## B1 Be1 C1 N3 (space group P6$_{3}$/m)
HSE results
total magnetic moment per atom: 0.00 μ_B/atom

## Pb4Al6O12Te (space group I-43m)
HSE results
theoretical band gap E$_{g}$: 3.19 eV

## Ca4 Ir1 Y1 (space group I4/m)
r²SCAN results
crystal density: 3.41 g cm⁻³
energy relative to the most stable decomposition products: 40 meV atom⁻¹
cohesive energy (E$_{coh}$): 3.54 eV atom⁻¹
D(E$_{F}$): 0.63 per eV per atom

## O7 Ti3 Zn1 (space group R3)
r2SCANh, of the electrons alone, at long wavelengths results
birefringence: 0.210
real part of the refractive index: 2.250

## ScW2C3 (space group P-6m2)
isotropic Eliashberg theory in r2SCAN results
r2SCAN-based critical temperature within the isotropic Migdal–Eliashberg formalism: 8.7 K

## post-perovskite Fe$_{2}$O$_{3}$
r2SCAN+U results
theoretical Kane energy parameter of the lowest vertical band-to-band transition: 0.25 eV
theoretical optical absorption edge minus bandgap: 0.47 eV
birefringence Δn at 589 nm: 0.573
589 nm refractive index: 3.39
measured: Fe2O3 (hematite, R-3c): size of the birefringence = 0.28 (at 589 nm, approximate); Fe2O3 (trigonal, R-3c): refractive index = 3.042 (293 K)

## Cs1 Ir4 O24 Rb3 Ta4 (space group C2)
r²SCAN results
total magnetic moment per atom: 0.00 μ_B/atom

## P4 Pt1 Si1 (space group P2$_{1}$/c), (100) slab
r²SCAN results
remark: may be polar
surface energy γ: 1.03 J/m²

## beta-Ta$_{3}$Ge
r²SCAN results
shear modulus: 83 GPa
E: 220 GPa

## B6 O12 W1 (space group R$\bar{3}$)
r²SCAN results
shear modulus: 20 GPa
E: 50 GPa

## CaTiN2 (space group I-42d), (110) surface
r²SCAN results
valence band maximum below the vacuum level: 4.05 eV

## Fe8Al18Si5 (space group R-3)
r²SCAN results
total magnetic moment per atom: 0.00 μ_B/atom

## Ca1 Cu1 O2 (space group C2/m)
HSE06 with spin-orbit coupling where it matters, averaged at 300 K results
remark: without spin-orbit coupling
average hole effective mass (HSE06): 2.50 m_0

## half-Heusler NbFeSb
derived from AMSET without the carriers' screening of phonons (r2SCAN's bands fitted to HSE06's, with spin-orbit coupling), and from the phonons' Boltzmann equation (r2SCAN) results
peak p-type ZT at 900 K with the lattice thermal conductivity scaled from 300 K: 0.69

## ilmenite-type ZnGeO$_{3}$
r²SCAN results
total magnetic moment per atom: 0.00 μ_B/atom

## B3 V1 (space group R$\bar{3}$m), (20$\bar{2}$5) slab
r²SCAN results
work function φ: 4.84 eV